Computed values

Formula, Space group, Functional, Frequency of the lowest Γ-point optical mode (negative values denote imaginary frequencies) [1/cm]
Ru2CuAl3, Cmmm, PET-OMAD-S (machine-learned potential), 137.6